Calculated properties

## LaCuTe2 [Pnma]
r2SCAN results
density: 5.96 g/cm³
energy above competing phases: 85 meV/atom
cohesive energy: 4.23 eV/atom

## Ba2Sr2Pd11Cd2 [R-3m]
r2SCAN results
theoretical band gap: 0.00 eV

## orthorhombic Sc2Mo3O12
r2SCAN results
density: 3.06 g/cm³
energy above competing phases: -67 meV/atom
cohesive energy: 6.14 eV/atom

## PbZn2TiO6 [No. 146]
HSE06 results
theoretical least direct gap: 2.77 eV

## marcasite-type NiSe2
r2SCAN+rVV10 results
density: 6.53 g/cm³
energy above competing phases: 8 meV/atom
cohesive energy: 3.78 eV/atom
experimental value: density = 6.72 g/cm³ (kullerudite, calculated from X-ray cell)

## NaAlSe2 [No. 140]
r2SCAN results
theoretical least direct gap: 3.28 eV

## Hf4CS [No. 194]
r2SCAN results
magnetic moment: 0.00 μB per atom

## (210)-oriented ThIrZn surface [No. 62]
RPBE results
remark: on (210), nearest to Ir and Th
energy of CH4's fragments side by side in RPBE: 0.77 eV